{"formula": "Al3Ga2N5", "sg": "R3m", "case": "neutral vacancy on the nitrogen sublattice (site 3 of 5), 40-atom supercell, elemental reference states", "xc": "r²SCAN+D3(BJ)", "formation enthalpy [eV]": 4.33}
{"formula": "NbAu2", "sg": "P6/mmm", "case": "Sb substituting for Nb, 25% Sb", "xc": "r2SCAN", "cell parameter a [Å]": 4.725, "unit-cell parameter c [Å]": 2.782, "avg. dopant–NN distance (14 neighbors) [Å]": 3.041, "volume change per atom [%]": 3.902}
{"formula": "calcium hydride iodide", "sg": "P4/nmm", "case": "2D sheet, N = 2 layers", "xc": "r²SCAN+D3(BJ)", "cleavage energy Ecl [J m⁻²]": 0.25}
{"formula": "AgBaSe3Y (110)", "sg": "Cmcm", "case": "8.1 Å thick", "xc": "HSE12s", "E_vac − E_VBM [eV]": 5.30}
{"formula": "Ag4CuLa8Mg2Zn", "sg": "P2/m", "xc": "PBEsol", "incompressibility [GPa]": 51}
{"formula": "Pt3Se8Sn", "sg": "C2/m", "case": "neutral interstitial fluorine atom, calculated in a cell of 24 atoms", "xc": "MGGAC", "calculated largest spacing between adjacent energy levels near the Fermi level [eV]": 0.562, "calculated highest occupied to lowest unoccupied eigenvalue gap [eV]": 0.000}
{"formula": "Al3Co (0001)", "sg": "P63/mmc", "case": "3.7 Å thick", "xc": "PBEsol", "E_surf [J m⁻²]": 1.85}
{"formula": "cesium hexabromotungstate(IV)", "sg": "Fm-3m", "case": "(111) surface, 12.2 Å thick", "xc": "AM05", "E_surf [J m⁻²]": 0.08}